r2SCAN run on amorphous-phase InGaZnO4, O atom (bonded to 1 In, 2 Ga and 1 Zn at 1.87 to 2.17 Å), pristine, quenched model 4 (remark: such values missed their lab check; a learned potential made the glass) finished: ¹⁷O QCC (C_Q) = 3.52 MHz, quadrupolar asymmetry = 0.76